Simulation summary

ZnS (P3m1, no. 156), electrons; r2SCAN+SOC; Seebeck coefficient at 300 K and a carrier concentration of 1e+18 cm⁻³ -284 uV/K
57R-SiC (R3m, no. 160), holes; HSE06+SOC; Seebeck coefficient at 300 K and a carrier concentration of 1e+18 cm⁻³ 613 uV/K; Seebeck coefficient at 300 K and a carrier concentration of 1e+19 cm⁻³ 416 uV/K; Seebeck coefficient at 300 K and a carrier concentration of 1e+20 cm⁻³ 224 uV/K; Seebeck coefficient at 300 K and a carrier concentration of 1e+21 cm⁻³ 70 uV/K